When an O atom (bonded to 3 Ga; 2.86 Å from the defect) at an O vacancy holding one H (charge -1; as H on metal; the missing O was bonded to 2 In and 2 Zn; nearest metals Zn at 2.0 Å, In at 2.3 Å, In at 2.4 Å, Ga at 2.5 Å and Zn at 2.6 Å) in a-InGaZnO (In:Ga:Zn = 3:1:1) is calculated with r²SCAN (remark: not checked against measurements; a learned potential made the glass; it may ionize in a larger cell; metals trap two of the electrons, and in HSE06 such forms are almost never as stable as charge +1; without the cell's charged background, about 0.2 eV higher per unit of positive charge; with the core hole its sign may differ), the initial-state O 1s core-level binding energy shift relative to the O average in the defect-free film is 0.53 eV and the initial-state O 1s core-level shift (CLS) from the same atom's binding energy in the pristine structure is -0.20 eV.